DFT results

| crystal | case | method | remark | result |
|---|---|---|---|---|
| clean (100) surface of germanium with p(2×2) ordering of buckled dimers | surface Ge atom (bonded to H and 3 Ge; 0.4 Å below the adsorbate-free surface's top heavy atom) beside the adsorbed product of the step MeOH → OMe* + H* (MeOH dissociates at a bond to H), adsorbate coverage of 0.78 per nm² | HSE06 ΔSCF on r2SCAN+rVV10 geometries | a 3p hole stands in for the 3d one; the product may have lower forms | Ge 3d5/2 binding energy (referenced to the vacuum level of the adsorbate-free surface, calibrated to one measured line) 33.86 eV; Ge 3d5/2 relative binding energy (substrate line set to zero) 0.04 eV |
| (100)-oriented Si0.5Ge0.5 with a bare surface (tilted dimers, p(2×2) superstructure) | surface Ge atom (bonded to 3 Si, and to Si of the adsorbate; 0.5 Å below the adsorbate-free surface's top heavy atom) beside reacted SiCl4 (split into Cl3Si (on Ge) and Cl (on Si)), adsorbate coverage of 0.82 per nm² | PBEsol ΔSCF on r2SCAN+rVV10 geometries | its lab check passed, but had no case like this; one random arrangement of the alloy; a 3p hole stands in for the 3d one; other products may be lower | Ge 3d5/2 binding energy (referenced to the vacuum level of the adsorbate-free surface, calibrated to one measured line) 34.11 eV; Ge 3d5/2 relative binding energy (substrate line set to zero) 0.19 eV |
| a-SiO2 functionalized with OH at 4.1 groups/nm² | Ge atom (in F2Ge; bonded to 2 F, and to 2 O of the surface) of the adsorbed product of the step O-H* + O-GeF3* → (O)2GeF2* + HF (earlier: GeF4 binds at O-H and loses F as HF), adsorbate coverage of 0.69 per nm² | r2SCAN ΔSCF on r2SCAN+rVV10 geometries | its lab check passed, but had no case like this; one small patch, and a learned potential made the glass; the surface is metastable, as it has a lower form; a 3p hole stands in for the 3d one; the product may have lower forms | Ge 3d5/2 binding energy (referenced to the vacuum level of the adsorbate-free surface, calibrated to one measured line) 39.43 eV |